## TiRuO₃ (space group P2₁/m)
PBEsol results
remark: without LO-TO splitting
ω_max(Γ): 617 cm⁻¹

## YNbN₂ (space group Pnma)
PBEsol results
remark: without LO-TO splitting
ω_max(Γ): 672 cm⁻¹

## IrGeP (space group Pmn2₁)
GAM results
remark: without LO-TO splitting
ω_max(Γ): 446 cm⁻¹

## AuCu₂In₄ (space group C2/m)
LDA results
remark: without LO-TO splitting
ω_max(Γ): 210 cm⁻¹

## Cs₂NiBr₅ (space group I4mm)
PBEsol results
remark: without LO-TO splitting
ω_max(Γ): 282 cm⁻¹

## Co2Ni8Zn (space group C2/m)
PBEsol results
remark: without LO-TO splitting
ω_max(Γ): 282 cm⁻¹

## Rb₂NaIrBr₆ (space group P-3m1)
PBEsol results
remark: without LO-TO splitting
ω_max(Γ): 226 cm⁻¹

## CaAuSb (space group P6₃mc)
PET-MAD-S 1.6 (machine-learned potential) results
remark: without LO-TO splitting
ω_max(Γ): 201 cm⁻¹

## Zr₄NbN₄ (space group I4/m)
PET-MAD-S 1.6 (machine-learned potential) results
remark: without LO-TO splitting
ω_max(Γ): 536 cm⁻¹

## Ti₅In₄Ga (space group P4/mmm)
PBEsol results
remark: without LO-TO splitting
ω_max(Γ): 260 cm⁻¹

## RhCo (space group P4/mmm)
PET-OMat-S (machine-learned potential) results
remark: without LO-TO splitting
ω_max(Γ): 225 cm⁻¹

## Ag₃Br₂Cl₂ (space group P-1)
vdW-DF2 results
remark: without LO-TO splitting
ω_max(Γ): 167 cm⁻¹

## SrS₃ (strontium trisulfide) (space group P-42₁m)
PET-MAD-S 1.6 (machine-learned potential) results
remark: without LO-TO splitting
ω_max(Γ): 461 cm⁻¹

## Fe4Co3 (space group I4/mmm)
PBEsol results
remark: without LO-TO splitting
ω_max(Γ): 304 cm⁻¹

## Cs₂NbCl₄I₂ (space group I4/mmm)
PET-OMat-S (machine-learned potential) results
remark: without LO-TO splitting
ω_max(Γ): 296 cm⁻¹

## YSc2Pd3 (space group P4/mmm)
PBEsol results
remark: without LO-TO splitting
ω_max(Γ): 257 cm⁻¹